First-principles data

- Br$_{9}$Cr$_{2}$Cs$_{3}$ (P6$_{3}$/mmc): r2SCAN+U+rVV10 mean phonon frequency ⟨ω⟩ for Cs atoms 55 1/cm, mean phonon frequency ⟨ω⟩ for Cr atoms 230 1/cm, mean phonon frequency ⟨ω⟩ for Br atoms 106 1/cm
- GeLi$_{2}$MgO$_{4}$ (Pmn2$_{1}$): r2SCAN meta-GGA mean phonon frequency ⟨ω⟩ for Li atoms 439 1/cm, mean phonon frequency ⟨ω⟩ for Mg atoms 350 1/cm, mean phonon frequency ⟨ω⟩ for Ge atoms 298 1/cm, mean phonon frequency ⟨ω⟩ for O atoms 469 1/cm
- CdGaSbSe (R3m): r2SCAN+rVV10 mean phonon frequency ⟨ω⟩ for Cd atoms 97 1/cm, mean phonon frequency ⟨ω⟩ for Ga atoms 167 1/cm, mean phonon frequency ⟨ω⟩ for Sb atoms 130 1/cm, mean phonon frequency ⟨ω⟩ for Se atoms 149 1/cm
- SC16 AsGa: r2SCAN meta-GGA mean phonon frequency ⟨ω⟩ for Ga atoms 164 1/cm, mean phonon frequency ⟨ω⟩ for As atoms 177 1/cm
- AgGaSSe (Cc): r2SCAN meta-GGA mean phonon frequency ⟨ω⟩ for Ag atoms 70 1/cm, mean phonon frequency ⟨ω⟩ for Ga atoms 176 1/cm, mean phonon frequency ⟨ω⟩ for Se atoms 154 1/cm, mean phonon frequency ⟨ω⟩ for S atoms 261 1/cm
- O$_{3}$RuSr (C2/m): r2SCAN meta-GGA mean phonon frequency ⟨ω⟩ for Sr atoms 144 1/cm, mean phonon frequency ⟨ω⟩ for Ru atoms 274 1/cm, mean phonon frequency ⟨ω⟩ for O atoms 449 1/cm
- PtSSe (P2$_{1}$/m): r2SCAN+rVV10 mean phonon frequency ⟨ω⟩ for Pt atoms 149 1/cm, mean phonon frequency ⟨ω⟩ for Se atoms 185 1/cm, mean phonon frequency ⟨ω⟩ for S atoms 291 1/cm
- BaMnO$_{8}$P$_{2}$ (P$\bar{3}$): r2SCAN+U mean phonon frequency ⟨ω⟩ for Ba atoms 88 1/cm, mean phonon frequency ⟨ω⟩ for Mn atoms 353 1/cm, mean phonon frequency ⟨ω⟩ for P atoms 630 1/cm, mean phonon frequency ⟨ω⟩ for O atoms 510 1/cm
- brannerite-type MgO$_{6}$V$_{2}$ (C2/m): r2SCAN+rVV10 mean phonon frequency ⟨ω⟩ for Mg atoms 305 1/cm, mean phonon frequency ⟨ω⟩ for V atoms 402 1/cm, mean phonon frequency ⟨ω⟩ for O atoms 452 1/cm
- LiAlSe2 (Pna21): r2SCAN meta-GGA mean phonon frequency ⟨ω⟩ for Li atoms 312 1/cm, mean phonon frequency ⟨ω⟩ for Al atoms 315 1/cm, mean phonon frequency ⟨ω⟩ for Se atoms 139 1/cm
- alpha-CrO$_{4}$P: r2SCAN+U mean phonon frequency ⟨ω⟩ for Cr atoms 321 1/cm, mean phonon frequency ⟨ω⟩ for P atoms 638 1/cm, mean phonon frequency ⟨ω⟩ for O atoms 543 1/cm
- CaMn$_{4}$O$_{12}$Y$_{3}$ (Pm): r2SCAN+U phonon band center 330 1/cm, Debye characteristic temperature from the first moment of the phonon spectrum 634 K, width of the largest phonon bandgap 0 1/cm, zero-point energy (ZPE) 61.5 meV atom⁻¹, specific heat at constant volume at 298 K 0.554 J/(g K)